compound & symmetry & case & functional & remark & result \\
\hline
amorphous InGaZnO_x (In/Ga/Zn molar ratio 10/1/1) & - & In atom (bonded to 6 O at 2.06 to 2.48 Å), defect-free, melt-quenched sample 6 & LAK on r2SCAN geometries & such values missed their lab check, which had only other elements; a learned potential made the glass & C_Q(¹¹⁵In) 319 MHz \\
a-In-Zn-O (cation ratio In:Zn = 1:1) & - & O atom (bonded to 1 In and 3 Zn; 3.23 Å from the defect) at an O vacancy with one H 4.6 Å away (charge -1; as H on metal; the missing O was bonded to 3 In and 1 Zn; the metals nearest to the vacant site are In at 1.7 Å, In at 2.3 Å, In at 2.5 Å, In at 2.5 Å and Zn at 3.5 Å) & LAK on r2SCAN geometries & such values missed their lab check; a learned potential made the glass; it may ionize in a larger cell; metals trap two of the electrons, and in HSE06 such forms are almost never as stable as charge +1 & ¹⁷O quadrupolar coupling constant C_Q 2.97 MHz \\
atomic Cl adsorbed on Si-terminated C54-TiSi2(111) precovered with 1.7 C6H6 per nm² & - & cell cross-section 1.82 nm^2 & r2SCAN+rVV10//rev-vdW-DF2 & the same calculation in rev-vdW-DF2 missed its lab check on clean surfaces & E$_{ad}$ (negative = bound) -3.38 eV \\
HfO$_{2}$($\bar{1}$11) (monoclinic, hydroxylated, 2.3 terminal OH nm⁻² + 2.3 bridging OH nm⁻²) & - & O atom (bonded to C and Ti, and to Hf of the surface; one of 2 alike) of intact adsorbed Ti(OiPr)4, θ = 0.57 nm⁻² & r2SCAN on r2SCAN+rVV10 geometries & - & ground-state Bader charge of O -1.20 e; Bader atomic charge q(O) in the core-hole final state, hole charge counted -0.73 e; Bader electron gain ΔN of the adsorbate in response to core ionization (overestimates the transferred charge) 0.20; spread of the O 1s initial-state shifts across like atoms (highest minus lowest) 0.07 eV \\
amorphous In-Zn oxide (In:Zn = 5:1) & - & In atom (bonded to 6 O at 2.04 to 2.44 Å), defect-free, quenched sample 7 & r2SCAN with semicore states & such values missed their lab check, which had only other elements; a learned potential made the glass & C_Q(¹¹⁵In) -392 MHz \\
amorphous Ga-Zn oxide (Ga:Zn = 1:5) & - & O atom (bonded to 4 Zn; 3.61 Å from the defect) at an O vacancy with one H 2.5 Å away (charge -1; as H on metal; the missing O was bonded to 1 Ga and 3 Zn; the metals nearest to the vacant site are Ga at 1.6 Å, Zn at 1.6 Å, Zn at 1.7 Å, Zn at 2.5 Å and Ga at 3.2 Å) & HSE06 on r2SCAN geometries & such values missed their lab check; a learned potential made the glass; metals trap two of the electrons, and in HSE06 such forms are almost never as stable as charge +1 & ¹⁷O quadrupolar coupling constant C_Q 2.35 MHz \\
a Si dangling bond (backed by three Si) near the interface of SiO2 on Si(001) & - & 0.7 Å into the Si from interface 2, total charge 0, reaction: Si-H + H2O → Si-OH + H2 & r²SCAN & one path at one site in one model; only H's modes are counted; not checked against measurements & vibrational zero-point term in the forward activation barrier for ¹H -0.153 eV; zero-point energy of the transition state minus that of the reactant state, with deuterium -0.108 eV; ΔZPE of the reverse barrier with hydrogen 0.007 eV; ZPE correction to the reverse activation energy (D) 0.005 eV; ZPE(final state) − ZPE(initial state), H isotope -0.160 eV; ZPE correction to the reaction energy (D) -0.113 eV \\
gas-phase protolysis Ir(acac)(cod) + (CH3)3CNH2 → Ir((CH3)3CNH)(cod) + Hacac & - & Hacac: acetylacetone (enol), acac: acetylacetonate, cod: 1,5-cyclooctadiene & PW6B95-D3(BJ)//ωB97X-D3(BJ) & the same calculation in ωB97M-V missed its lab check on transition metals' reaction enthalpies & enthalpy of reaction at 298 K 145.5 kJ mol⁻¹ \\
ruthenium metal & #194 & (0001) cleavage with In replacing Ru atoms at the fracture plane, 3.95 In atoms/nm² (1 per 4 primitive surface cells), charge-neutral supercell, cleaved between atomic layers 2.13 Å apart & r2SCAN+rVV10 on r2SCAN geometries & not checked against measurements; r2SCAN probably overstates the clean faces' magnetism & Griffith work of fracture after relaxation (both fracture surfaces together) 5.01 J/m² \\
rhodium silicide & #62 & ruthenium substitutional on silicon ($\mathrm{Ru_{Si}}$) & r²SCAN & - & partial charge on ruthenium from Bader analysis -0.18 e; magnetic moment on the Ru atom 0.52 Bohr magnetons; defect relaxation volume 4.3 Å³; shortest Ru-Si interatomic distance 2.42 Å; shortest Ru-Rh interatomic distance 2.53 Å \\
wurtzite GaN with 8.33% Li and 16.7% Ti on the cation sublattice & - & zero pressure, one Ga$_{36}$Ti$_{8}$Li$_{4}$N$_{48}$ SQS, single-domain state & GGA-PBEsol & not checked against measurements & piezoelectric coefficient e$_{33}$ 1.06 C/m²; piezoelectric coefficient e$_{31}$ -0.34 C/m²; piezoelectric coefficient e$_{15}$ -0.20 C/m²; effective piezoelectric stress coefficient e$_{31}$,f of a clamped film -0.71 C/m² \\
zincblende gallium(III) phosphide & #216 & platinum substitutional on gallium ($\mathrm{Pt_{Ga}}$), net spin moment: 1 μB for charge -2, 0 μB for charge -3 & HISS & such values missed their lab check & Franck-Condon photoionization energy for electron release from charge -3 0.34 eV; vertical transition energy for radiative hole capture, initial charge state -3 2.20 eV \\